At the r2SCAN+rVV10 shifted to the HSE06 gap level, C8H22I6N2Sn2 [C2/c] shows a refractive index at 589 nm (along b) of 2.17, a refractive index at 589 nm (at 5° from a) of 2.25 and a refractive index at 589 nm (nearly perpendicular to the ab plane) of 2.36.
At the r2SCAN+U shifted to the HSE06 gap level, Li5WBr8 [Cmmm, orthorhombic] shows a refractive index at 589 nm (along a) of 2.05, a refractive index at 589 nm (along b) of 2.05 and a refractive index at 589 nm (along c) of 2.06.
At the r2SCAN+rVV10 shifted to the HSE06 gap level, Ni2In-type rubidium sulfide shows a refractive index at 589 nm (across c) of 2.00 and a refractive index at 589 nm (along c) of 1.95.
According to r2SCAN shifted to the HSE06 gap, SrP2O6 (strontium metaphosphate) [C2/c, monoclinic] has a refractive index at 589 nm (nearly perpendicular to the ab plane) of 1.56, a refractive index at 589 nm (along b) of 1.59 and a refractive index at 589 nm (at 3° from a) of 1.59. Experimentally, SrP2O6 (amorphous) has a refractive index of 1.5614 (at 546 nm, metaphosphate glass).